Computed values

formula & space group & case & method & remark & result \\
\hline
Ti3B4 & No. 71 & - & MS-B86bl & - & density of states within about 0.2 eV of the Fermi energy 0.319 states/eV per atom \\
BiY3O6 & No. 148 & La_Y defect, substitution level 1/12 & DFT-LDA & doubtful: it includes the strain energy of another functional's geometry & substitutional energy 0.7 eV \\
CoAg3Cu4 & R3m & Zn substituting for Cu (next to 6 Ag and 6 Cu), 25% Zn & r²SCAN & - & density of states within about 0.4 eV of the Fermi energy 0.394 states/eV per atom; spin polarization near the Fermi level -32.09 %; net magnetic moment of the simulation cell (spin only) 1.966 Bohr magnetons; largest local spin magnetic moment μ_spin 2.062 Bohr magnetons \\
CuPtMg4(100) slab & No. 97 & 9.6 Å thick film & HSE & - & calculated Eg 0.0 eV \\